According to DFT-PBEsol, the band of the rock of CH2 bonded to C and N (mixed with the rock of CH3 bonded to C; one mode per cell) at the reacting site before the step O-Hf(NEtMe)(OH)2* + H2O → O-Hf(OH)3* + HNEtMe (earlier: Hf(NEtMe)4 binds at O-H and loses NEtMe as HNEtMe, then H2O replaces the grafted group's NEtMe with OH, releasing HNEtMe (twice)) on α-cristobalite SiO2(101) with a single-silanol density of 4.9 nm⁻² (simulation cell of 1.6 nm²) (remark: not checked against measurements) has an infrared band strength per cell for out-of-plane polarisation of 0.9 km/mol.